N$_{2}$PCl (P3m1, No. 156)
functional: rev-vdW-DF2
average volume per atom: 11.3 A^3/atom